Calculated properties

Mn2GeO4 (manganese(II) orthogermanate) (Pbam, No. 55), (010) face, 9.3 Å film
functional: r2SCAN+rVV10
remark: not the ground state
magnetic moment: 1.43 μB/atom

ordered AlP0.25As0.75 (P3m1, No. 156), (11-20) face, 4.0 Å film
functional: WC
remark: doubtful: it includes the strain energy of another functional's geometry
specific surface energy: 0.67 J/m²